First-principles data

According to GGA-PBE, orthorhombic FeCo(100) (space group #65) (6.9 Å thick) (remark: doubtful: it includes the strain energy of another functional's geometry) has a surface energy of 2.78 J/m².
At the r²SCAN level, rhombohedral CrTiC2(11-20) (space group #166) (7.3 Å thick) (remark: doubtful: it includes the strain energy of another functional's geometry) shows a surface energy of 2.97 J/m².
At the DFT-LDA level, hexagonal GaMn3(0001) (space group #194) (8.1 Å thick) shows a surface energy of 2.06 J/m².
According to r²SCAN, rhombohedral Pt2Ti2GeSi(11-20) (space group #160) (4.2 Å thick) (remark: doubtful: it includes the strain energy of another functional's geometry) has a surface energy of 2.07 J/m².
According to GGA-PBE, hexagonal NbTaN2(11-20) (space group #187) (4.5 Å thick) has a surface energy of 2.41 J/m².
According to SevenNet-l3i5 (machine-learned potential), NaCl-type lutetium nitride(001) (11.8 Å thick) has a surface energy of 1.15 J/m².
According to GGA-PBEsol, alpha-cristobalite silica(100) (5.0 Å thick) has a surface energy of 0.67 J/m². As measured, SiO2 (amorphous) has a mean surface energy of 0.259 J/m² (296 K, surface in air, HF solution calorimetry).
According to DFT-LDA, the (110) surface of CoNiAl2 (space group P4/mmm) (8.2 Å film) (remark: doubtful: it includes the strain energy of another functional's geometry) has a surface energy of 2.17 J/m².
At the GGA-PBE level, the (110) surface of rock-salt BaTe (space group Fm-3m) (12.5 Å film) shows a surface energy of 0.51 J/m².
According to GGA-PBEsol, orthorhombic PtZrSi(001) (space group #62) (15.1 Å thick) has a surface energy of 2.61 J/m².
At the GGA-PBEsol level, C40 vanadium disilicide(0001) (space group #180) (10.6 Å thick) shows a surface energy of 2.39 J/m².
According to MACE-MPA-0 (machine-learned potential), face-centered cubic nickel(110) (11.0 Å thick) has a surface energy of 3.26 J/m². In the lab, Ni (Fm-3m) shows a mean surface energy of 2.28 J/m² (crystal-vapor).
At the DFT-LDA level, alpha-cristobalite-like carbon dioxide(100) (space group #92) (8.1 Å thick) (remark: doubtful: it includes the strain energy of another functional's geometry) shows a surface energy of 0.51 J/m².
According to r²SCAN, the (111) surface of L12 PtNi3 (space group Pm-3m) (10.6 Å film) (remark: doubtful: it includes the strain energy of another functional's geometry) has a surface energy of 1.85 J/m².
According to PET-OMat-S (machine-learned potential), half-Heusler PtMnSb(110) (6.5 Å thick) has a surface energy of 0.99 J/m².
According to r²SCAN, the (11-20) surface of In2AsP (space group P3m1) (4.2 Å film) has a surface energy of 0.49 J/m².
At the PBE+SOC level, B2 potassium iodide(110) (9.2 Å thick) (remark: doubtful: it includes the strain energy of another functional's geometry) shows a surface energy of 0.17 J/m². Experiment gives KI (Fm-3m) a surface energy of 0.139 J/m² ((001) face, extrapolated to 0 K, cleavage or contact angle).
At the BLYP level, monoclinic Sc2GeHfO7(010) (space group #8) (13.2 Å thick) (remark: doubtful: it includes the strain energy of another functional's geometry) shows a surface energy of 0.98 J/m².
According to PET-OMat-S (machine-learned potential), tetragonal Sr2SeS(110) (space group #123) (15.5 Å thick) has a surface energy of 0.34 J/m².
At the PET-OMAD-S (machine-learned potential) level, scheelite-type zirconium germanate(001) (5.3 Å thick) shows a surface energy of 1.03 J/m².
According to r²SCAN, orthorhombic NbPSe(001) (space group #71) (6.2 Å thick) has a surface energy of 1.13 J/m².
According to PW91, rutile titanium dioxide(001) (space group #136) (4.5 Å thick) (remark: doubtful: it includes the strain energy of another functional's geometry) has a surface energy of 1.90 J/m². In experiments on TiO2 (rutile, P42/mnm), the mean surface energy is 2.2 J/m² (calorimetry).
According to DFT-LDA, α-ThSi2-type lanthanum disilicide(100) (10.7 Å thick) (remark: doubtful: it includes the strain energy of another functional's geometry) has a surface energy of 1.23 J/m².
According to SCAN, Th2S3-type titanium(III) oxide(001) (16.4 Å thick) (remark: doubtful: it includes the strain energy of another functional's geometry) has a surface energy of 2.18 J/m².